Simulation summary

When GeScSbSe (#156) is calculated with DFT (LDA) (remark: without LO-TO splitting), the ω_max(Γ) is 293 1/cm. When Cd₂ZnSSe₂ (#44) is calculated with DFT (LDA) (remark: doubtful: it includes the strain energy of another functional's geometry), the formation energy per atom is -0.60 eV/atom. When CaCu₂In (#123) is calculated with DFT-PBEsol, the Debye temperature from elastic constants is 262.0 K. We ran EAM (force field) on Co₂PtNi (#139) ((100) biaxial strain, ε = -3%) and found that its lowest q = 0 optical phonon frequency ν_opt (minus sign if imaginary) is 157.0 1/cm.